Calculated properties

crystal; space group; system; method; remark; result; lab value
(010) AuCl4K5 surface; C2/m, #12; 4.4 Å film; optPBE-vdW; doubtful: it includes the strain energy of another functional's geometry; surface energy 0.31 J/m2; -
Al6As2P3Sb; Cm, #8; Si-on-Al substitution (site 4 of 6), 1 in 36; HSE06; -; "theoretical widest gap near the Fermi level 1.493 eV; theoretical gap between filled and empty levels 0.000 eV"; -
(100) Cu5Rh surface; Cmmm, #65; 7.3 Å film; r²SCAN; doubtful; density of states within about 0.2 eV of the Fermi level 0.565 states/eV per atom; -
GaHf2Nb; -; thin (110)-oriented layer, about 7 Å thick; HSE06; -; theoretical band gap 0.00 eV; -
AuCuPtTi; I-4m2, #119; -; HSE06; doubtful: the average over energy may be far from the value at the Fermi level itself, and can even change the other way; density of states within about 0.2 eV of the Fermi level 0.324 states/eV per atom; -
orthorhombic BaSi2; -; W-on-Si substitution (site 2 of 3), 1 in 16; EV93; -; "net spin moment of the cell 4.004 μB; largest spin moment on one atom 1.881 μB"; -
Ni5S5O3; Cm; -; r2SCAN+rVV10; doubtful: it includes the strain energy of another functional's geometry; energy of mixing from Ni5O8 and Ni5S8 in the C2/m structure 128.9 meV/atom; -
IrMgP; P2_1/c, #14; Pt-on-Ir substitution, 1 in 8; GGA-PBEsol; -; substitution energy 0.00 eV; -
(010) O6SnSr2Zr surface; P2_1/c, #14; 11.5 Å film; HSE06; -; surface energy 1.30 J/m2; -
(010) Bi3S3Se surface; P2_1/m, #11; 3.8 Å film; GGA-PBEsol; -; work function 4.55 eV; -
(110) chalcopyrite BeGeN2 surface; -; 8.9 Å film; HSE06; -; ionization energy 6.74 eV; -
Pt2Pd8Bi; P-1; neutral Pd vacancy (site 3 of 4), 33-atom cell; r²SCAN; -; "mean outward shift of the defect site's first shell of neighbours -0.045 Å; largest shift of a host atom 0.116 Å"; -
BaCuSb; P63/mmc; -; r²SCAN; -; "lattice constant a 4.590 Å; lattice constant c 9.607 Å; density 6.113 g/cm³; mean distance to the nearest neighbour 2.959 Å; shortest distance between two atoms 2.650 Å"; a = 4.614, c = 9.412 Å (BeZrSi type)
Se2Te; C2, #5; 2D sheet, 2 layers; HSE06+D3; -; mean electron mass 0.64 m_e; -
Ag2CdSiSe2Te2; C2; -; SCAN+rVV10; doubtful: it includes the strain energy of another functional's geometry; energy of formation -0.25 eV/atom; -
AlInZnZr; Pmmm, #47; -; BEEF-vdW; -; density of states within about 0.4 eV of the Fermi level 0.285 states/eV per atom; -
Ni3Sn2; C2/m, #12; Al-on-Sn substitution (6-fold site), 1 in 12; r2SCAN-L; -; density of states within about 0.4 eV of the Fermi level 0.549 states/eV per atom; -
Ag2BeS4Sn; I-42m, #121; Bi-on-Sn substitution, 1 in 4; r²SCAN; -; "lattice constant a 5.299 Å; lattice constant c 12.20 Å; mean distance from the doped site to its 4 nearest neighbours 2.621 Å; change in volume per atom 1.278 %"; -
KNaBeGeCl6; R3; -; optB86b-vdW; doubtful: it includes the strain energy of another functional's geometry; energy of formation -1.59 eV/atom; -
(11-20) GeLaSeY surface; R3m, #160; 4.2 Å film; GGA-PBEsol; -; electron affinity 3.13 eV; -
(100) InN4Sc3 surface; I4/mmm, #139; 4.5 Å film; PET-OMAD-S (machine-learned potential); -; surface energy 1.11 J/m2; -
(11-20) LaMgPd4Sc2 surface; R-3m, #166; 4.6 Å film; HSE06; -; theoretical band gap 0.00 eV; -
(001) Ba2CuO8P2 surface; C2/m, #12; 13.2 Å film; HSE06; not the ground state; theoretical band gap 3.64 eV; -
RuRh2; P-3m1; (11-20) surface, 6.7 Å film; HSE06; -; work function 4.43 eV; -